DFT results

Calculations on Ca on Sn's site in rutile SnO2 (space group P42/mnm) (charge -1, spin 1/2, about Cs symmetry, nucleus: Sn with 6 O at 1.99 to 2.08 Å, 4.77 Å from the atom with the most spin) with PBEsol on HSE06 geometries (remark: the isotropic part lacks core polarization) yield an a_iso(¹¹⁹Sn) of 30.7 MHz and an axial component b of the tin-119 hyperfine tensor (A∥ = A_iso + 2b) of 0.33 MHz.